* Ni5Rh2Ga (P4/mmm): r²SCAN formation energy from the elements -0.13 eV/atom
* NaCu3Ti4O12 (Im-3): r²SCAN formation energy from the elements -2.37 eV/atom
* LiCuAl2O4 (P-3m1): r²SCAN formation energy from the elements -2.63 eV/atom
* langasite-type Sr3Ga3TaSi2O14: HSE formation energy from the elements -2.78 eV/atom
* Sn3Nb7O20 (C2/c): r²SCAN formation energy from the elements -2.60 eV/atom
* CsK3Ba8O10 (P-3m1): r2SCAN+rVV10 formation energy from the elements -2.36 eV/atom
* TaNi5PtTe2 (C2/m): r²SCAN formation energy from the elements -0.23 eV/atom
* Zn2SiO4 (I-42d): r²SCAN formation energy from the elements -2.24 eV/atom; vs experimental value: Zn2SiO4 (phenakite type, R-3): formation enthalpy -1636.8 kJ/mol
* Sc3MgCu4 (Im-3m): r²SCAN formation energy from the elements -0.20 eV/atom
* MoSb12As11Te35I (Pm): r2SCAN+rVV10 formation energy from the elements -0.04 eV/atom
* BaCd4Al12TeSe8S12 (Fmm2): r2SCAN+rVV10 formation energy from the elements -1.10 eV/atom
* BaIrO3 (Pnma): r²SCAN formation energy from the elements -1.83 eV/atom
* HfTi4O10 (P-421m): r²SCAN formation energy from the elements -3.39 eV/atom
* LaI2Cl (Cmcm): r2SCAN+rVV10 formation energy from the elements -2.10 eV/atom
* NaZr8TaC8Bi2 (R-3m): r²SCAN formation energy from the elements -0.85 eV/atom
* NaIr2B2 (I4/mmm): r²SCAN formation energy from the elements -0.31 eV/atom